{"formula": "LaCoZn3", "sg": "Pm-3m", "case": "at 5 GPa", "xc": "DFT-r2SCAN", "a [Å]": 4.504, "crystallographic density D_x [g/cc]": 7.160, "average nearest-neighbour interatomic distance [Å]": 2.439, "shortest bond length from Zn to its first coordination sphere [Å]": 2.252, "maximum first-shell bond length around zinc [Å]": 2.252, "ΔV/V_0 [%]": -5.408}
{"formula": "scheelite LuVO4", "case": "+1.6% biaxial strain in the (001) plane, other dimensions held", "xc": "DFT-HSE06", "average nearest-neighbour interatomic distance [Å]": 1.828, "shortest bond length from Lu to its first coordination sphere [Å]": 2.365, "maximum first-shell bond length around lutetium [Å]": 2.372}